Computed values

When gaseous MnCp(CO)2(PH3) (name: dicarbonyl(cyclopentadienyl)(phosphine)manganese) is calculated with ωB97M-V//ωB97X-D3(BJ), the Mn 3d character of the orbital vacated on vertical ionization is 74 %, the C 2p character of the orbital vacated on vertical ionization is 12 %, the O 2p character of the orbital vacated on vertical ionization is 6 %, the H 1s character of the orbital vacated on vertical ionization is 5 % and the root-mean-square radius of the orbital emptied on vertical ionisation is 1.5 Å.